Calculated properties

According to DFT-PBEsol, a Ca dopant on a Hf site (Ca_Hf) in orthorhombic HfO2 (space group No. 29) (1/8 substitution) has a M_tot per cell of 2 μB and a highest spin magnetic moment among all atomic sites of 0.349 μB.